Calculations on B2 Ni1 O6 Sr2 [C2/m, no. 12] with r²SCAN+U shifted to the HSE06 gap yield a refractive index at 589 nm (at 15° from c) of 1.74, a refractive index at 589 nm (at 20° from b) of 1.80 and a refractive index at 589 nm (at 23° from a) of 1.80.

With r²SCAN, we obtain for Sc2NiGe2 (scandium nickel germanide) [C2/m, no. 12] an electrons per atom (filled shells, Ge 4p) of 3.2 and a band centre from the Fermi level (filled shells, Ge 4p) of -3.21 eV.